Computed values

r2SCAN molecular dynamics predicts that the recoil ejection of AlCl from the surface of initially bare α-Al2O3(0001), then modified (O replaced by 2 Cl: 2.9 per nm²) (kick along the outward normal to the group fragment of 1 Al and 1 Cl as a whole, which has 2 Al-O and 2 Al-Cl bonds to the surface and whose Al lies 1.64 Å below the highest atom, 1.37 nm² cell at 0 K, one trajectory after a recoil of 9.496 eV, the departing fragment being the kicked atoms with any ligands that hung on them, less any that have broken away) (remark: may be off, as the trajectory didn't conserve energy well) has a kinetic energy of the departing fragment along the normal (at 104.2 fs) of 1.67 eV, a kinetic energy of the departing fragment along the normal (at 127.23 fs) of 1.89 eV and a kinetic energy of the departing fragment along the normal (at 149.17 fs) of 0.87 eV.

r2SCAN molecular dynamics predicts that the recoil ejection of Hf from the surface of bare m-HfO2(-111) surface (kick 50° from the outward normal at a random open azimuth to the Hf atom, which has 6 Hf-O bonds to the surface and lies 0.91 Å below the highest atom, 1.31 nm² cell at 0 K, one trajectory after a recoil of 37.87 eV, the departing fragment being the kicked atoms with any ligands that hung on them, less any that have broken away) has a kinetic energy of the departing fragment along the normal (at 12.81 fs) of 14.29 eV, a kinetic energy of the departing fragment along the normal (at 25.45 fs) of 12.71 eV, a kinetic energy of the departing fragment along the normal (at 39.56 fs) of 10.70 eV, a kinetic energy of the departing fragment along the normal (at 55.5 fs) of 8.37 eV, a kinetic energy of the departing fragment along the normal (at 73.73 fs) of 6.98 eV and a kinetic energy of the departing fragment along the normal (at 91.53 fs) of 6.71 eV.

r2SCAN molecular dynamics predicts that the recoil ejection of MgF4 from the surface of MgO(100) after 8.5 per nm² O-to-2 F replacements on the bare surface (kick along the outward normal to the group MgF4 as a whole with ligands that it shared with its neighbours, which has 1 Mg-O and 6 F-Mg bonds to the surface and whose Mg is outermost, 1.41 nm² cell at 0 K, one trajectory after a recoil of 11.25 eV, the departing fragment being the kicked atoms with any ligands that hung on them, less any that have broken away) has a kinetic energy of the departing fragment along the normal (at 191.76 fs) of 0.38 eV.

r2SCAN molecular dynamics predicts that the recoil ejection of Si(OH)2 from the surface of amorphous SiO2 with 2.1 OSiMe3 and 2.1 OH groups per nm² (17.43 eV recoil of Si(OH)2 as a whole along the outward surface normal, 2 Si-O bonds to the surface, Si 4.83 Å below the highest atom, 1.45 nm² cell, 0 K, single trajectory, departing fragment = kicked atoms plus any ligands still attached, minus any atoms that broke away) (remark: may be off, as the trajectory didn't conserve energy well; a learned potential made the glass) has a kinetic energy of the departing fragment along the normal (at 86.69 fs) of 1.44 eV, a kinetic energy of the departing fragment along the normal (at 110.51 fs) of 1.08 eV, a kinetic energy of the departing fragment along the normal (at 138.64 fs) of 0.83 eV, a kinetic energy of the departing fragment along the normal (at 182.37 fs) of 0.47 eV, a kinetic energy of the departing fragment along the normal (at 226.12 fs) of 0.32 eV and a kinetic energy of the departing fragment along the normal (at 284.26 fs) of 0.21 eV.